Calculated properties

PaSn2Br8 (C2/m) | r2SCAN+rVV10 | electron density of states mass: 7.9 m_e | effective density of conduction states at 300 K: 5.6e+20 per cm³ | distance to the next conduction band of its spin: 0.01 eV | distance to the conduction bottom of the other spin: 0.16 eV | hole density of states mass: 19 m_e | effective density of valence states at 300 K: 2.2e+21 per cm³
C6H12Cl4N2O2Sn (P-1) | r2SCAN+rVV10 | electron density of states mass: 3.1 m_e | effective density of conduction states at 300 K: 1.4e+20 per cm³ | distance to the next conduction band: 0.03 eV | hole mass: 5.8 m_e | hole density of states mass: 6.1 m_e | effective density of valence states at 300 K: 3.8e+20 per cm³
orthorhombic RbLi2TaSe4 (Ama2) | r2SCAN+rVV10 | electron density of states mass: 3.0 m_e | effective density of conduction states at 300 K: 1.3e+20 per cm³ | distance to the next conduction band: 0.00 eV | hole mass: 1.2 m_e | hole density of states mass: 1.2 m_e | effective density of valence states at 300 K: 3.3e+19 per cm³
Na2BiNpSe4 (P2/m) | r2SCAN+rVV10 | electron density of states mass: 0.64 m_e | effective density of conduction states at 300 K: 1.3e+19 per cm³ | distance to the next conduction band of its spin: 0.08 eV | hole mass: 1.3 m_e | hole density of states mass: 3.2 m_e | effective density of valence states at 300 K: 1.4e+20 per cm³
rhombohedral Na$_{3}$Li$_{3}$HgCl$_{8}$ (No. 166) | r2SCAN | electron density of states mass: 0.58 m_e | effective density of conduction states at 300 K: 1.1e+19 per cm³ | distance to the next conduction band: 3.09 eV | hole mass: 2.5 m_e | hole density of states mass: 10 m_e | effective density of valence states at 300 K: 8e+20 per cm³
monoclinic Tl$_{2}$AgU$_{2}$Te$_{6}$ (No. 12) | r2SCAN+rVV10 | electron density of states mass: 1.8 m_e | effective density of conduction states at 300 K: 6.1e+19 per cm³ | distance to the next conduction band of its spin: 0.04 eV | hole mass: 4.2 m_e | hole density of states mass: 4.2 m_e | effective density of valence states at 300 K: 2.2e+20 per cm³
Ra2CmSbO6 (Fm-3m) | r2SCAN | electron density of states mass: 0.33 m_e | effective density of conduction states at 300 K: 4.8e+18 per cm³ | distance to the next conduction band of its spin: 0.73 eV | hole mass: 1.5 m_e | hole density of states mass: 4.1 m_e | effective density of valence states at 300 K: 2.1e+20 per cm³
monoclinic Cs$_{2}$Np$_{2}$SnSe$_{6}$ (No. 12) | r2SCAN+rVV10 | electron density of states mass: 22 m_e | effective density of conduction states at 300 K: 2.6e+21 per cm³ | distance to the next conduction band of its spin: 0.00 eV | hole mass: 4.7 m_e | hole density of states mass: 6.4 m_e | effective density of valence states at 300 K: 4e+20 per cm³
rhombohedral GdAlCO (No. 166) | r2SCAN | electron density of states mass: 0.82 m_e | effective density of conduction states at 300 K: 1.9e+19 per cm³ | distance to the next conduction band of its spin: 0.00 eV | distance to the conduction bottom of the other spin: 0.47 eV | hole mass: 0.53 m_e | hole density of states mass: 1.0 m_e
rhombohedral RbTmSeS (No. 160) | r2SCAN+rVV10 | electron density of states mass: 1.3 m_e | effective density of conduction states at 300 K: 3.7e+19 per cm³ | distance to the next conduction band: 2.46 eV | hole mass: 0.78 m_e | hole density of states mass: 1.6 m_e | effective density of valence states at 300 K: 5.2e+19 per cm³
RbBr2Cl (R3m) | r2SCAN+rVV10 | electron density of states mass: 2.9 m_e | effective density of conduction states at 300 K: 1.2e+20 per cm³ | distance to the next conduction band: 3.66 eV | hole mass: 2.2 m_e | hole density of states mass: 6.2 m_e | effective density of valence states at 300 K: 3.9e+20 per cm³
monoclinic C$_{5}$H$_{3}$ClN$_{2}$O$_{2}$ (No. 14) | r2SCAN+rVV10 | electron density of states mass: 6.3 m_e | effective density of conduction states at 300 K: 4e+20 per cm³ | distance to the next conduction band: 0.00 eV | hole mass: 3.1 m_e | hole density of states mass: 5.1 m_e | effective density of valence states at 300 K: 2.9e+20 per cm³